Simulation summary

According to transition-state theory on RPBE with PBEsol's prefactor, a single Mn adatom at a square-microfacet (A-type) step on the Rh(111) surface (remark: the same calculation in r2SCAN+rVV10 missed its lab check on barriers; only a scale, as the barrier is under 3 kT) has a terrace diffusion hop rate per path at 250 °C of 1.8e+11 s⁻¹ and a terrace diffusion hop rate per path at 400 °C of 3.1e+11 s⁻¹.
At the transition-state theory on RPBE with PBEsol's prefactor level, a single Bi adatom at an A step (with a square microfacet) of Pd(111) (remark: the same calculation in r2SCAN+rVV10 missed its lab check on barriers; the slab's magnetism may be an artefact) shows a terrace diffusion hop rate per path at 25 °C of 5e+10 s⁻¹.
According to transition-state theory on r2SCAN+rVV10, a lone Pd adatom at a step of Cu(100) whose edge runs along a close-packed row (remark: this method missed its lab check on barriers) has a terrace diffusion hop rate per path at 25 °C of 0.95 s⁻¹, a terrace diffusion hop rate per path at 100 °C of 310 s⁻¹, a terrace diffusion hop rate per path at 250 °C of 230000 s⁻¹ and a terrace diffusion hop rate per path at 400 °C of 8.8e+06 s⁻¹.
According to transition-state theory on RPBE with r2SCAN+rVV10's prefactor, isolated Ru(ads) at step B (triangular microfacet) of Au(111) (remark: the same calculation in r2SCAN+rVV10 missed its lab check on barriers; a lower site may have been missed; the adatom is metastable, as it's lower once it enters or rearranges the surface; only a scale, as the barrier is under 3 kT) has a terrace diffusion hop rate per path at 400 °C of 1.8e+11 s⁻¹.
According to transition-state theory on PBEsol, a single Nb adatom at a close-packed step of V(110) (remark: the same calculation in r2SCAN+rVV10 missed its lab check on barriers; only a scale, as the barrier is under 3 kT) has a terrace diffusion hop rate per path at 400 °C of 1.8e+11 s⁻¹.